Simulation summary

BaSrZrSnO6 [F-43m], electrons / HSE06+SOC / highest power factor over relaxation time (300 K) 13 ×10¹⁰ W/(m K² s)
Ge₃As₂Te₆ [#160], electrons in the conduction band / r2SCAN+SOC (remark: The undoped crystal's own electrons and holes change the coefficient by 10 μV/K or more up to 10²⁰ per cm³ at 300 K, up to 10²⁰ at 600 K and up to 10²¹ at 900 K, and the second set's often at heavier doping and lower temperature too. Those values, of which some even have their sign reversed, hang on the overlap, and on giving electrons and holes the same relaxation time. r2SCAN can close a real gap. HSE06 gives these bands no gap) / highest power factor over relaxation time (300 K) 7.3 ×10¹⁰ W/(m K² s) / highest power factor over relaxation time (600 K) 11 ×10¹⁰ W/(m K² s) / highest power factor over relaxation time (900 K) 15 ×10¹⁰ W/(m K² s)
CaSb₂Te₄ [#166], electrons in the conduction band / HSE06+SOC / highest power factor over relaxation time (300 K) 2.8 ×10¹⁰ W/(m K² s) / highest power factor over relaxation time (600 K) 9.2 ×10¹⁰ W/(m K² s) / highest power factor over relaxation time (900 K) 20 ×10¹⁰ W/(m K² s)
Ba5Nb2O10 [Cmc21], electrons / r2SCAN+SOC / highest power factor over relaxation time (600 K) 12 ×10¹⁰ W/(m K² s) / highest power factor over relaxation time (900 K) 15 ×10¹⁰ W/(m K² s)